CCSD(T)//ωB97X-D3(BJ) gives dissociative ionization of gaseous NiBr2 into NiBr + Br⁺ + 2 e⁻ by electron impact (remark: not checked against measurements) a thermochemical onset at 0 K of 14.86 eV. r2SCAN-D4//ωB97X-D3(BJ) predicts that the gas-phase DEA pathway of Sc(SH)2 with Sc(SH)⁻ as the ionic fragment and SH as the neutral fragment (remark: not checked against measurements) has a thermochemical onset at 0 K of 2.89 eV.